First-principles data

Task: estimate the RPBE//r2SCAN+rVV10 result for the ligand transfer F* + SiHCl(CH3)2 → Cl* + SiHF(CH3)2, which hands Cl to a top Zr atom (originally bonded to 6 F) on β-ZrF4(-111) surface (surface area of 1.80 nm² per cell) (remark: r2SCAN+rVV10 missed its lab check on barriers; the barrier may be largely the molecule's release from another site).
Answer: activation energy Ea, referenced to the adsorbed state 0.81 eV, relative energy of the transition state, with the separated reactants as zero 1.13 eV, ETS − E_products(ads) 0.62 eV and Ea,overall (largest rise from any state to a later one, incl. desorption) 1.13 eV

Task: estimate the r2SCAN+rVV10 result for the etch step (*O)2SiF2 + H2O(g) → (*O)SiF2(OH) + *OH (H2O breaking the Si-O back bond) on OH-terminated α-quartz SiO2(0001) (9.7 geminal silanols/nm²) (surface area of 1.44 nm² per cell) (remark: this method missed its lab check on barriers).
Answer: activation energy Ea, referenced to the adsorbed state 1.39 eV, relative energy of the transition state, with the separated reactants as zero 0.66 eV and activation energy of the reverse reaction 1.01 eV